DFT results

Task: estimate the HISS result for B2Ba2CdO6 (space group C2/m).
Answer: calculated minimum direct band gap 6.058 eV

Q: What does GW (G0W0 from r2SCAN) give for AlBNP (space group Pmc2_1) ((100) biaxial strain, ε = +3%) (remark: doubtful: the pseudopotential, basis or grid may have caused an error)?
A: The calculated minimum direct band gap is 2.031 eV.